Computed values

r2SCAN meta-GGA run on Mo3Ge on GaP(110) finished: energy per unit interface area = 1.19 J m⁻²
r2SCAN meta-GGA run on Hf₅Ga₃ on a CdZnTe₂(001) substrate finished: energy per unit interface area = 0.35 J m⁻²